According to RPBE, a sheet of TiZrTe4 (space group P2/m) (1 layer) has a work function of 4.65 eV. At the MS2 level, orthorhombic ZnSiN2 (remark: doubtful: it includes the strain energy of another functional's geometry) shows a ΔH_f of -0.75 eV atom⁻¹. At the DFT (PBEsol) level, a neutral vacant N site (VN) in Nb2CN (space group R-3m, No. 166) (28-atom supercell) shows a mean density of states in a window of roughly ±0.4 eV centred on E_F of 0.340 states/eV per atom. According to rigid-ion Morse (force field), TiSiO4 (space group F-43m, No. 216) has a Voigt–Reuss–Hill shear modulus of 34.41 GPa, an E_Hill of 93.36 GPa, a highest Gamma-point phonon wavenumber of the calculated cell of 1057 cm-1, an isotropic Poisson ratio (VRH) of 0.357, a polycrystalline longitudinal sound velocity of 8.935 km s⁻¹ and a S-wave velocity of the polycrystalline material of 4.217 km s⁻¹.